First-principles data

crystal & space group & case & theory & remark & defect–defect interaction energy (negative if attractive) [eV] \\
\hline
Mg11MnB4N12 & Cm, No. 8 & close pair & revPBE0 & doubtful: it includes the strain energy of another functional's geometry & -0.092 \\